Compound & Symmetry & System & Functional & Remark & Result \\
\hline
O at an interstitial site in amorphous In-Ga-Zn oxide (In:Ga:Zn = 2:1:1 at. ratio) & - & site of a peroxide dumbbell at defect charge 0, one O lying 2.09 Å from Ga and 2.29 Å from In, its partner 2.18 and 2.19 Å from two In atoms & HISS & a learned potential made the glass; not checked against measurements, and a related check on crystals missed; a single hole may be bound too weakly; one site in one model & transition level ε(0/−1) measured down from the CBM 0.97 eV; transition level ε(−1/−2) measured down from the CBM 1.62 eV; transition level ε(0/−1) measured from the VBM 2.28 eV; transition level ε(−1/−2) measured from the VBM 1.63 eV \\
In-Zn-O in the amorphous phase (In:Zn at. ratio 1:5) & - & O atom (neighbours Zn at 1.88 Å (which has 3 O), Zn at 1.95 Å (4 O), Zn at 1.97 Å (4 O); 2.62 Å from the defect) at interstitial H (charge 0; as H on metal; nearest metals Zn at 1.7 Å, Zn at 1.7 Å, Zn at 2.4 Å, Zn at 2.5 Å and Zn at 2.9 Å) & HSE06 on r²SCAN geometries & a learned potential made the glass; the structure isn't a minimum in HSE06; this form is never the stable one in HSE06 & spin-up minus spin-down s-electron count in the atomic PAW sphere 0.002 electrons; α minus β p-electron population in the atom's PAW sphere 0.078 electrons \\
rutile TiO2 with 2 Sc for Ti and 1 O vacancy in 8 formula units & - & lowest arrangement found, (001) film at 0% biaxial strain, space group Imm2, the ideal rutile cell's axes a ≤ b & r²SCAN+rVV10 & this method missed its lab check; r2SCAN+rVV10 missed a lab check of how strain shifts anatase's soft mode; undoped rutile TiO2 comes out much too soft & polar soft-mode frequency ω$_{SM}$ along a 223 1/cm; soft TO mode frequency for E ∥ b 223 1/cm; soft-mode frequency along the c axis 268 1/cm; soft-mode fraction of the ionic dielectric tensor component ε$_{ion}$,aa 0.51; relative weight of the soft mode in the phonon part of the permittivity (E ∥ b) 0.51; ratio of the soft-mode dielectric strength to the ionic permittivity along c 0.41 \\
dissociation step *CHCHCHCHC → *CHCHCHC + *CH on the (100) facet of TiN terminated by both N and Ti & - & - & r²SCAN+rVV10//rev-vdW-DF2 & the same calculation in rev-vdW-DF2 missed its lab check & forward barrier E$_a$,fwd, referenced to the adsorbed reactant 1.16 eV \\
amorphous oxide with a metal composition of In:Ga:Zn = 3:1:1 & - & O atom (of those within 4 Å) whose 1s level changes most at an O vacancy (charge +2) & r²SCAN & such values missed their lab check; a learned potential made the glass; some sites aren't minima in HSE06; some sites include a lasting rearrangement of the glass & ¹⁷O C_Q magnitude (mean of 16 sites) 3.92 MHz; ¹⁷O C_Q magnitude (min of 16 sites) 1.25 MHz; ¹⁷O NMR quadrupolar coupling magnitude abs(C_Q), highest of 16 sites 6.85 MHz; ¹⁷O C_Q magnitude std. dev. (1σ, 16 sites) 1.64 MHz; mean absolute nuclear quadrupole coupling constant C_Q of oxygen-17 across the 3 sites bonded to 2 indium and 1 gallium neighbours 5.62 MHz; size of the quadrupole coupling C_Q of ¹⁷O (mean over the 3 sites where it's bonded to 3 In) 5.69 MHz \\
Ba2Pd5Ge4 & Cmce & r2SCAN structure, axes c < a < b & LAK & - & a-axis ρ₀λ figure of merit in the constant-mean-free-path approximation 29.1 ×10⁻¹⁶ Ω m²; ρ₀λ product along b (constant mean free path approximation) 42.1 ×10⁻¹⁶ Ω m²; product of bulk resistivity and electron mean free path for current along c, with constant mean free path 21.2 ×10⁻¹⁶ Ω m²; resistivity scaling figure of merit ρλ (constant-λ approximation, from orientation-averaged σ) 28.5 ×10⁻¹⁶ Ω m² \\
gaseous V(NMe2) & - & name: (dimethylamido)vanadium & B2GP-PLYP-D3(BJ)//ωB97X-D3(BJ) & the triplet is spin-contaminated, so the true gap may differ much & electronic energy difference (triplet minus quintet) 0.48 eV \\
a-InGaZnO$_4$ (low density, 5.24 g/cc) & - & O atom (bonded to 2 In and 2 Zn; 2.57 Å from the defect) at interstitial H (charge -1; as a hydroxyl; nearest metals Ga at 2.4 Å, Zn at 2.5 Å, Ga at 2.6 Å, Zn at 2.6 Å and Zn at 3.0 Å) & HSE06 on r²SCAN geometries & such values missed their lab check; a learned potential made the glass; metals trap two of the electrons, and in HSE06 such forms are almost never as stable as charge +1; includes a lasting rearrangement of the glass & ¹⁷O quadrupolar coupling constant C_Q -2.99 MHz \\
reaction cyclo[C(CH2CH3)(Si)CHCHCHCH]* → (EtCp)* + Si* on Ni/Si-terminated NiSi(111) & - & - & rev-vdW-DF2 & this method missed its lab check & forward barrier E$_a$,fwd, referenced to the adsorbed reactant 0.33 eV \\
elementary step CH$_3$CH* + O* → CH$_2$CH* + OH* on Mo(321) & - & - & r²SCAN+rVV10//rev-vdW-DF2 & not checked against measurements & reaction energy with each species adsorbed separately -0.08 eV \\
amorphous oxide with a metal composition of In:Ga:Zn = 4:1:1 & - & Ga atom (bonded to 4 O; to 5 O without the defect; 1.70 Å from the defect) at an O vacancy (charge 0; the missing O was bonded to 2 In and 2 Ga; nearest metals Ga at 1.5 Å, Ga at 1.7 Å, In at 2.3 Å, In at 2.4 Å and Ga at 3.4 Å) & LAK on r²SCAN geometries & such values missed their lab check; a learned potential made the glass; the structure isn't a minimum in HSE06 & NQCC C_Q for Ga-71 13.8 MHz \\
CH$_3$O adsorbed on the N-terminated (10$\bar{1}$1) surface of ε-TaN & - & - & RPBE//rev-vdW-DF2 & the same calculation in rev-vdW-DF2 missed its lab check & E$_{form}$ (ref. CH$_4$(g), H$_2$O(g), H$_2$(g)) -0.30 eV \\